DFT results

* Sc2Cl2IBr3 (P1): PET-MAD-S 1.6+D3(BJ) (machine-learned potential) ΔE_f -2.2 eV atom⁻¹
* Mg2CdZn3O6 (No. 156): MACE-MPA-0 (machine-learned potential) ΔE_f -1.8 eV atom⁻¹